Calculated properties

| compound | space group | case | method | remark | isotropic ²⁹Si hyperfine coupling a [MHz] | axial ²⁹Si hyperfine coupling b (A∥ = a + 2b) [MHz] |
|---|---|---|---|---|---|---|
| 4H-carborundum | #186 | Cl–F defect pair (Cl_C–F_i), 4H polytype, charge +1, spin 1/2, on the hexagonal site of C, about C1 symmetry, nucleus: Si with 3 C at 1.83 to 1.84 Å, 1 Cl at 2.55 Å and 1 Si at 2.63 Å, with the most spin | DD-PBE0 on HSE06 geometries | the isotropic part lacks core polarization | -90.8 | -43.1 |
| c-elemental silicon | - | Bi–N defect pair (Bi_Si–N_i), charge +1, spin 1/2, about Cs symmetry, nucleus: Si with 4 Si at 2.34 to 2.36 Å, 3.73 Å from the atom with the most spin, mean of 2 alike | DD-PBE0 on HSE06 geometries | sensitive to the k-mesh; the isotropic part lacks core polarization | -18.7 | -3.24 |